Calculations on TlIn3Sc4O8 (space group No. 6) with HSE06 yield a mass per unit volume of 5.114 g/cc, a mean NN distance of 2.103 angstrom, a unit cell dimension a of 5.462 angstrom, a lattice parameter b of 6.061 angstrom, a lattice parameter c of 8.402 angstrom and a lattice parameter β (conventional cell) of 90.55 degrees. With r2SCAN, we obtain for FeRu2B3 (space group No. 155) a mass per unit volume of 8.506 g/cc, a mean NN distance of 2.112 angstrom, a unit cell dimension a of 4.842 angstrom, a lattice parameter c of 8.377 angstrom, a mean Ru–neighbor distance (6 nearest neighbors) of 2.145 angstrom and a mean Fe–neighbor distance (6 nearest neighbors) of 2.114 angstrom. With PBEsol, we obtain for Li6BiSb (space group No. 12) a mass per unit volume of 3.888 g/cc, a mean NN distance of 2.703 angstrom, a unit cell dimension a of 18.55 angstrom, a lattice parameter b of 4.692 angstrom, a lattice parameter c of 8.127 angstrom and a lattice parameter β (conventional cell) of 116.0 degrees. With r2SCAN, we obtain for NiSbO4 (space group No. 109) a mass per unit volume of 6.445 g/cc, a mean NN distance of 1.931 angstrom, a unit cell dimension a of 6.480 angstrom, a lattice parameter c of 6.000 angstrom and a mean Sb–neighbor distance (6 nearest neighbors) of 1.982 angstrom. With r2SCAN, we obtain for TiV3C2AsP (space group Cm) a mass per unit volume of 5.849 g/cc, a mean NN distance of 2.172 angstrom, a unit cell dimension a of 23.00 angstrom, a lattice parameter b of 3.112 angstrom, a lattice parameter c of 5.397 angstrom and a lattice parameter β (conventional cell) of 103.6 degrees. Calculations on Al4B2N2AsP3 (space group No. 1) with HSE06 yield a mass per unit volume of 3.185 g/cc, a mean NN distance of 1.852 angstrom, a unit cell dimension a of 5.868 angstrom, a lattice parameter b of 5.954 angstrom, a lattice parameter c of 5.959 angstrom and a mean nearest-neighbour distance of P of 2.032 angstrom. With r2SCAN, we obtain for Rb2SrZn2Se2S2 (space group No. 8) a mass per unit volume of 4.006 g/cc, a mean NN distance of 2.677 angstrom, a unit cell dimension a of 16.07 angstrom, a lattice parameter b of 4.153 angstrom, a lattice parameter c of 8.138 angstrom and a lattice parameter β (conventional cell) of 111.0 degrees. With r2SCAN, we obtain for Sc4BiTeS2 (space group No. 47) a mass per unit volume of 5.362 g/cc, a mean NN distance of 2.812 angstrom, a unit cell dimension a of 3.989 angstrom, a lattice parameter b of 5.647 angstrom, a lattice parameter c of 7.980 angstrom and a mean S–neighbor distance (6 nearest neighbors) of 2.822 angstrom. With r2SCAN, we obtain for CaSnSe2 (space group No. 123) a mass per unit volume of 4.900 g/cc, a mean NN distance of 2.992 angstrom, a mean Sn–neighbor distance (6 nearest neighbors) of 2.994 angstrom and a mean Ca–neighbor distance (6 nearest neighbors) of 2.994 angstrom. With r2SCAN, we obtain for BaSrIn4P4 (space group No. 10) a mass per unit volume of 4.912 g/cc, a mean NN distance of 2.742 angstrom, a unit cell dimension a of 7.215 angstrom, a lattice parameter b of 4.166 angstrom, a lattice parameter c of 9.401 angstrom and a lattice parameter β (conventional cell) of 104.8 degrees. Calculations on Pt4Se5STe2 (space group No. 1) with r²SCAN+D3(BJ) yield a mass per unit volume of 9.412 g/cc, a mean NN distance of 2.510 angstrom, a unit cell dimension a of 6.416 angstrom, a lattice parameter b of 6.432 angstrom, a lattice parameter c of 7.573 angstrom and a mean Se–neighbor distance (3 nearest neighbors) of 2.536 angstrom. With PBEsol, we obtain for SrAu2SnS4 (space group No. 23) a mass per unit volume of 6.179 g/cc, a mean NN distance of 2.435 angstrom, a unit cell dimension a of 6.503 angstrom, a lattice parameter b of 7.632 angstrom, a lattice parameter c of 7.890 angstrom and a mean S–neighbor distance (2 nearest neighbors) of 2.383 angstrom. With r2SCAN, we obtain for AlVO3 (space group C2/m) a mass per unit volume of 4.361 g/cc, a mean NN distance of 1.876 angstrom, a unit cell dimension a of 10.86 angstrom, a lattice parameter b of 2.891 angstrom, a lattice parameter c of 6.336 angstrom and a lattice parameter β (conventional cell) of 105.4 degrees. Calculations on SnGe2Si2 (space group P1) with r2SCAN yield a mass per unit volume of 4.467 g/cc, a mean NN distance of 2.450 angstrom, a unit cell dimension a of 5.756 angstrom, a lattice parameter b of 5.757 angstrom, a lattice parameter c of 14.65 angstrom and a mean Ge–neighbor distance (4 nearest neighbors) of 2.474 angstrom. With r2SCAN, we obtain for Y7Ni2Se2 (space group No. 44) a mass per unit volume of 5.486 g/cc, a mean NN distance of 2.859 angstrom, a unit cell dimension a of 3.820 angstrom, a lattice parameter b of 15.16 angstrom, a lattice parameter c of 9.380 angstrom and a mean Se–neighbor distance (7 nearest neighbors) of 3.037 angstrom. Calculations on Cr12Ir3Rh (space group No. 202) with r2SCAN yield a mass per unit volume of 11.12 g/cc, a mean NN distance of 2.363 angstrom, a unit cell dimension a of 9.201 angstrom, a mean Ir–neighbor distance (12 nearest neighbors) of 2.573 angstrom and a mean Rh–neighbor distance (12 nearest neighbors) of 2.568 angstrom. Calculations on Ti6Cu4In3Pb3 (space group No. 38) with r2SCAN yield a mass per unit volume of 8.754 g/cc, a mean NN distance of 2.713 angstrom, a unit cell dimension a of 6.207 angstrom, a lattice parameter b of 12.64 angstrom, a lattice parameter c of 7.288 angstrom and a mean In–neighbor distance (12 nearest neighbors) of 2.992 angstrom. Calculations on Ti4CoIr3Ge4 (space group No. 6) with r2SCAN yield a mass per unit volume of 10.43 g/cc, a mean NN distance of 2.492 angstrom, a unit cell dimension a of 6.273 angstrom, a lattice parameter b of 3.894 angstrom, a lattice parameter c of 7.287 angstrom and a lattice parameter β (conventional cell) of 90.17 degrees. With PBEsol, we obtain for K6Na6BiSb3 (space group Cm) a mass per unit volume of 2.783 g/cc, a mean NN distance of 3.326 angstrom, a unit cell dimension a of 23.27 angstrom, a lattice parameter b of 5.549 angstrom, a lattice parameter c of 9.603 angstrom and a lattice parameter β (conventional cell) of 114.4 degrees. Calculations on In2NSb (space group No. 26) with r2SCAN yield a mass per unit volume of 6.356 g/cc, a mean NN distance of 2.358 angstrom, a unit cell dimension a of 4.005 angstrom, a lattice parameter b of 7.158 angstrom, a lattice parameter c of 6.660 angstrom and a mean N–neighbor distance (4 nearest neighbors) of 2.228 angstrom. With HSE06+D3, we obtain for BiAs5Sb2Se4Te8 (space group No. 6) a mass per unit volume of 6.300 g/cc, a mean NN distance of 2.691 angstrom, a unit cell dimension a of 7.162 angstrom, a lattice parameter b of 4.018 angstrom, a lattice parameter c of 20.03 angstrom and a lattice parameter β (conventional cell) of 98.31 degrees. Calculations on Si5GeC4 (space group No. 44) with r2SCAN yield a mass per unit volume of 3.637 g/cc, a mean NN distance of 1.943 angstrom, a unit cell dimension a of 3.159 angstrom, a lattice parameter b of 16.44 angstrom, a lattice parameter c of 4.592 angstrom and a mean Ge–neighbor distance (2 nearest neighbors) of 2.271 angstrom. With r2SCAN, we obtain for Co6BPb2 (space group No. 225) a mass per unit volume of 10.84 g/cc, a mean NN distance of 2.186 angstrom, a unit cell dimension a of 7.815 angstrom and a mean Pb–neighbor distance (12 nearest neighbors) of 2.764 angstrom. Calculations on In8AlGaP6Sb4 (space group No. 5) with HSE06 yield a mass per unit volume of 5.010 g/cc, a mean NN distance of 2.599 angstrom, a unit cell dimension a of 6.065 angstrom, a lattice parameter b of 30.42 angstrom, a lattice parameter c of 6.066 angstrom and a lattice parameter β (conventional cell) of 90.31 degrees.